First-principles data

compound  symmetry  case  theory  remark  result
tetragonal YPd$_{5}$Al$_{4}$  P4/mmm  -0.75% uniaxial strain parallel to [100]  HISS  doubtful: differences from other cells or methods may come from unequal k-meshes, smearings or other settings  energy relative to the unstrained cell 0.154 meV/atom; uniaxial stress, positive in tension -0.453 GPa
tetragonal MoMnAs  P4/nmm  +3% uniaxial strain parallel to [100]  PET-OMat-S (machine-learned potential)  -  energy relative to the unstrained cell 2.084 meV/atom; uniaxial stress, positive in tension 1.568 GPa
monoclinic RuO$_{4}$  C2/c  (001) plane strained biaxially by +2%  PET-OMAD-S+D3(BJ) (machine-learned potential)  -  energy relative to the unstrained cell 0.832 meV/atom; mean in-plane stress, positive in tension 0.413 GPa
monoclinic CaGe$_{4}$O$_{9}$  C2  (010) plane strained biaxially by +0.5%  MACE-MPA-0 (machine-learned potential)  -  energy relative to the unstrained cell 0.411 meV/atom; mean in-plane stress, positive in tension 1.044 GPa
cubic Rb$_{3}$CoH$_{6}$  Fm-3m  (111) plane strained biaxially by +1.2%  SevenNet-l3i5 (machine-learned potential)  -  energy relative to the unstrained cell 0.695 meV/atom; mean in-plane stress, positive in tension 0.556 GPa
V6AlGa  P-4m2  -0.5% biaxial strain in the (001) plane  PET-OMat-S (machine-learned potential)  doubtful: this method may have relaxed the cell to another structure than the given one  energy relative to the unstrained cell 0.582 meV/atom; mean in-plane stress, positive in tension -1.377 GPa
TiAlO3  R-3  +0.5% biaxial strain in the (0001) plane  MACE-MPA-0 (machine-learned potential)  -  energy relative to the unstrained cell 0.590 meV/atom; mean in-plane stress, positive in tension 1.928 GPa
rhombohedral Ge$_{2}$S$_{3}$H$_{2}$  R-3  (0001) plane strained biaxially by +1.5%  SevenNet-l3i5+D3(BJ) (machine-learned potential)  doubtful: it relaxed to a cell whose proportions differ from the given one's by over 8%  energy relative to the unstrained cell 0.497 meV/atom; mean in-plane stress, positive in tension 0.247 GPa